Simulation summary

| Formula | Space group | System | Method | Result |
|---|---|---|---|---|
| cubic GaSb | - | -2.4% biaxial strain in the (001) plane | r2SCAN | energy relative to the unstrained cell 9.744 meV/atom; mean in-plane stress, positive in tension -2.366 GPa |
| rock-salt SrS | - | -1.2% uniaxial strain along [111] | PET-MAD-S 1.6+D3(BJ) (machine-learned potential) | energy relative to the unstrained cell 0.951 meV/atom; uniaxial stress, positive in tension -0.876 GPa |
| Si2CSn | Fmm2 | +2% uniaxial strain along [001] | r2SCAN | energy relative to the unstrained cell 3.607 meV/atom; uniaxial stress, positive in tension 3.181 GPa |
| 3C-SiC | F-43m | -2% uniaxial strain along [001] | Tersoff (force field) | energy relative to the unstrained cell 3.939 meV/atom; uniaxial stress, positive in tension -6.022 GPa |